Calculated properties

* TiTaC2 [P4/mmm], Mn substituting for Ti, 1 in 8: MACE-MPA-0 (machine-learned potential) energy of substitution 2.88 eV
* TiSn$_2$S$_3$Se$_3$ [P3m1], Ga on the Sn site (site 2 of 2), substituted fraction x = 1/8: PBE+D3(BJ) energy of substitution 0.33 eV
* YInAlN$_3$ [P3m1], Si on the N site (next to 3 Al and 3 Y), substituted fraction x = 1/12: GGA-PBE energy of substitution 4.51 eV
* AgI [I4/mmm], Se on the I site, -0.8% biaxial strain in the (001) plane, 1/16 doping: PET-OMat-S (machine-learned potential) energy of substitution 0.55 eV